Computed values

Q: What does r2SCAN+rVV10 give for K2Th2Se5 (#64)?
A: The formation energy is -1.90 eV per atom.

Q: What does r2SCAN give for Hf11N12 (0 0 1) (#2)?
A: The work function is 2.22 eV.

Task: estimate the r2SCAN+rVV10 result for PrAsO3 (P21/c).
Answer: formation energy -2.60 eV per atom

Q: What does r2SCAN give for nordenskiöldine (CaSn(BO3)2)?
A: The formation energy is -2.63 eV per atom.

Q: What does r2SCAN+D4 give for TiTe5 (#63)?
A: The shear modulus is 11 GPa and the Young's modulus is 28 GPa.

Task: estimate the r2SCAN+D4 result for BiSb (R3m).
Answer: volume 33.4 Å³ per atom

Q: What does the study of adsorption in HSE06+D4 (starting from r2SCAN's structures) give for SrAgSb (10-12) (#194) (remark: at this coverage)?
A: The adsorption energy of S by HSE06+D4 is -0.91 eV and the adsorption energy of O less that of S by HSE06+D4 is 1.141 eV.

Q: What does r2SCAN give for filled skutterudite Co4SnSb12?
A: The formation energy is -0.05 eV per atom.

Task: estimate the LDA result for La4Ni3Ir (Pmm2).
Answer: density 8.98 g/cm³, energy above competing phases 28 meV/atom and states at Fermi level 0.67 per eV per atom

Task: estimate the r2SCAN result for Y6InSi2 (1 0 1) (#71).
Answer: work function 3.74 eV

Q: What does r2SCAN give for LaNi3Ge2 (P63/mmc)?
A: The density is 7.88 g/cm³, the energy above competing phases is 11 meV/atom, the cohesive energy is 4.85 eV/atom and the states at Fermi level is 0.58 per eV per atom.

Q: What does r2SCAN+U give for calcium manganite (#62)?
A: The shear modulus is 114 GPa and the Young's modulus is 287 GPa.